Q: What does ωB97X-D3(BJ) give for the transition state of the gas-phase protolysis Sc(Me-amd)Cp2 + HCOOH → Sc(Me-amd)(HCOO)Cp + CpH (singlet path; Me-amd: N,N'-dimethylacetamidinate)?
A: The length of the forming H–C bond is 1.41 Å and the Mayer bond index for the forming H-C bond is 0.45.

Q: What does ωB97X-D3(BJ) give for the transition state of the gas-phase protolysis MnCp2 + HCl → MnCpCl + CpH (sextet path)?
A: The length of the forming H–C bond is 1.90 Å and the Mayer bond index for the forming H-C bond is 0.12.

Q: What does ωB97X-D3(BJ) give for the Al(CH3)2(NH2)···NH3 precursor complex on the gas-phase protolysis pathway to Al(CH3)(NH2)2 + CH4 (S = 0)?
A: The distance between the H and C atoms that become bonded in the reaction is 3.21 Å and the Mayer bond order of the H–C bond formed in the reaction is 0.00.